Calculated properties

At the DFT (PBE) level, TiIrSi$_2$ (P4/mmm) shows a formation energy of -0.51 eV per atom.

According to DFT-LDA, 2H-SnS2 (P-3m1) has a formation energy of -0.50 eV per atom. In experiments on it, the formation enthalpy is -153.6 kJ/mol (hexagonal, 298.15 K).